Crystal & Space group & System & Theory & Remark & Result \\
\hline
clean Cu(111) surface & - & HfCl4 adsorbed on a full inhibitor layer of 1,2,4-triazole (bound by triazole → C2H2N3* + ½ H2; 5.4 per nm²), in-plane cell area 1.48 nm² & r2SCAN+rVV10 & not checked against measurements & E$_{ads}$ of the molecule (negative = bound) -1.67 eV \\
aqueous cleavage of the Si-O bond of Si(OH)2-O in the ring Si(OH)2O(SiH2O) (a cluster model of strained SiO2) by acid hydrolysis with H3O⁺ & - & 3 additional explicit water molecules, 1 M etchant, associative mechanism & PBE0-D3(BJ)/SMD//B3LYP-D4 & this method missed its lab check; probably too high, as the hydronium must stay beside the bond & Gibbs energy ΔG of the post-reactive complex relative to the reactants at infinite separation (25 °C) -63.2 kJ mol⁻¹ \\
Si$_2$N$_2$O & #36 & vacancy on the Si sublattice, total spin moment of 0 μB in the 0 charge state and 1 μB in the -1 charge state, with a metastable structure in the -1 charge state & r2SCAN & one charge is never the lowest (negative U); such barriers missed their lab check, and real ones can be far lower & classical barrier for electron capture at charge state 0 (configuration-coordinate diagram) 0.97 eV; Marcus barrier for electron capture in charge state 0 0.95 eV; classical hole trapping barrier from configuration-coordinate potential energy curves, defect charge -1 before capture 0.77 eV; Marcus barrier for hole capture in charge state -1 0.54 eV \\
clean Mo(110) surface & - & reacted SiMe3Cl (split into C3H9Si (on Mo) and Cl (on Mo)), surface coverage 0.89 nm⁻² & r2SCAN on r2SCAN+rVV10 geometries & other products may be lower & work function after adsorption 3.93 eV \\